Computed values

crystal, space group, system, theory, remark, surface energy [J m⁻²]
Sc3NiZn2 intermetallic, Cmmm, "(010)-oriented surface, film 20.6 angstroms in thickness", optB88-vdW, -, 1.7
HfSeTe, F-43m, "(100)-oriented surface, film 9.7 angstroms in thickness", MS-PBEl, doubtful: it includes the strain energy of another functional's geometry, 0.6
MgSc2Pt2 intermetallic, P4/mbm, "(100)-oriented surface, film 11.2 angstroms in thickness", DFT (PBEsol), -, 1.6
sodium gallium iodide Na3GaI4, I4/mmm, "(100)-oriented surface, film 16.0 angstroms in thickness", WC, doubtful: it includes the strain energy of another functional's geometry, 0.1
iron indium sulfide FeIn2S4, I-42m, "(101)-oriented surface, film 4.9 angstroms in thickness", DFT-LDA, doubtful: it includes the strain energy of another functional's geometry, 0.5
cesium silver chloride Cs2AgCl7, I4/mmm, "(010)-oriented surface, film 7.6 angstroms in thickness", r2SCAN meta-GGA, -, 0.1
indium gallium antimonide InGa2Sb3, Cmc21, "(110)-oriented surface, film 8.6 angstroms in thickness", HSE06 hybrid DFT, -, 0.4
zirconium palladium silicide ZrPdSi, P-62m, "(10-10)-oriented surface, film 11.4 angstroms in thickness", HSE06 hybrid DFT, doubtful: it includes the strain energy of another functional's geometry, 2.4
Cd3Hg2Se2Te3, Cm, "(010) surface, 4.5 Å film", r2SCAN+SOC, doubtful: it includes the strain energy of another functional's geometry, 0.2
MgScZr2, P4mm, "(110) surface, 4.5 Å film", PET-MAD-S 1.6 (machine-learned potential), -, 1.2
titanium chromium aluminum carbide Ti4CrAlC2, P-6m2, "(11-20)-oriented surface, film 7.5 angstroms in thickness", DFT (PBEsol), -, 2.4
platinum palladium arsenide PtPd8As2, C2/m, "(110)-oriented surface, film 3.8 angstroms in thickness", r2SCAN meta-GGA, -, 1.3
lithium lutetium sulfide LiLuS2, I41/amd, "(101)-oriented surface, film 9.5 angstroms in thickness", r2SCAN+D3(BJ), -, 0.8
AlIn2N2As, Imm2, "(100)-oriented surface, film 9.2 angstroms in thickness", DFT (PBEsol), -, 1.0
calcium iron nickel silicide CaFeNiSi2, I-4m2, "(100)-oriented surface, film 5.8 angstroms in thickness", HSE06 hybrid DFT, doubtful: it includes the strain energy of another functional's geometry, 1.0
RhNi4Al5 intermetallic, P4/mmm, "(110)-oriented surface, film 8.2 angstroms in thickness", PET-OMAD-S (machine-learned potential), -, 1.7
Na2ThF6, P321, "(10-10) surface, 20.7 Å film", HSE06 hybrid DFT, -, 0.3
tantalum vanadium carbide Ta3V2C5, C2/m, "(100)-oriented surface, film 17.7 angstroms in thickness", DFT (PBEsol), -, 3.6
ScPtNiGa intermetallic, P-6m2, "(11-20)-oriented surface, film 4.1 angstroms in thickness", BEEF-vdW, doubtful: it includes the strain energy of another functional's geometry, 1.4
hafnium titanium carbide Hf2TiC2, C2/m, "(100)-oriented surface, film 9.5 angstroms in thickness", PET-OMat-S (machine-learned potential), -, 2.3
rubidium indium phosphide RbInP, C2/m, "(010)-oriented surface, film 10.4 angstroms in thickness", WC, doubtful: it includes the strain energy of another functional's geometry, 0.5
ZrIrCu intermetallic, Cmcm, "(100)-oriented surface, film 8.4 angstroms in thickness", HSE03, doubtful: it includes the strain energy of another functional's geometry, 2.0
ordered W1.5Mo0.5Cr, P4/mmm, "(110)-oriented surface, film 6.5 angstroms in thickness", DFT-LDA, doubtful: it includes the strain energy of another functional's geometry, 3.5
AgIn5 intermetallic, P4/mmm, "(110)-oriented surface, film 9.2 angstroms in thickness", HSE06 hybrid DFT, doubtful: it includes the strain energy of another functional's geometry, 0.4
potassium bismuth sulfide KBiS2, P-3m1, "(11-20)-oriented surface, film 8.1 angstroms in thickness", HSE06 hybrid DFT, -, 0.3
magnesium vanadium sulfide MgV4S8, F-43m, "(001)-oriented surface, film 14.6 angstroms in thickness", DFT (PBEsol), -, 0.3
bismuth aluminum oxide BiAlO3, Pnma, "(100)-oriented surface, film 8.1 angstroms in thickness", BEEF-vdW, doubtful: it includes the strain energy of another functional's geometry, 0.9
silver telluride Ag3Te2, P-421m, "(101)-oriented surface, film 8.3 angstroms in thickness", DFT-LDA, doubtful: it includes the strain energy of another functional's geometry, 0.4
gold mercury sulfide AuHgS, C2/m, "(001)-oriented surface, film 19.4 angstroms in thickness", DFT-LDA, doubtful: it includes the strain energy of another functional's geometry, 0.7
RbCsO2Cl, Cm, "(010)-oriented surface, film 9.7 angstroms in thickness", DFT-LDA, doubtful: it includes the strain energy of another functional's geometry, 0.2
Ti3MoIr2, Cmmm, "(100) surface, 8.7 Å film", PET-OMat-S (machine-learned potential), -, 2.4
IrBiSe, P213, "(001) surface, 9.4 Å film", r2SCAN+D3(BJ)-ATM, -, 1.1